Formula & Symmetry & System & Theory & Remark & E$_{vac}$ − E$_{F}$ [eV] \\
\hline
Ni$_{2}$TaTe$_{3}$ & - & $\mathrm{Co_{Ni}}$ (9-fold site) in a sheet, 1-in-12 replacement & WC & doubtful: the result may have an error that comes from the set-up or the analysis & 4.56 \\
CdTl$_{2}$GeSe$_{4}$(001) & I-42m, No. 121 & 16.7 Å thick & PBEsol & - & 5.24 \\
Al$_{2}$Au$_{2}$Sr(100) & I4/mmm, No. 139 & 6.5 Å thick & rev-vdW-DF2 & - & 3.77 \\
MnZrGe & - & slab cut parallel to the (001) plane, thickness t ≈ 14 Å (ordered-cell indices), Ta substitution at the outermost Zr sites & HSEsol & doubtful & 3.97 \\